L12 Pd₃Pt by WC => density of states within about 0.2 eV of the Fermi level 1.993 states/eV per atom, mean Fermi velocity 2.663 10⁵ m/s
trigonal SnNbS₂Se₂ in P3m1 by optB88-vdW => density of states within about 0.2 eV of the Fermi level 0.466 states/eV per atom, shear modulus (Hill average) 21.09 GPa, Young's modulus (Hill average) 53.26 GPa, elastic constant C11 120.0 GPa, elastic constant C12 31.43 GPa, elastic constant C13 12.68 GPa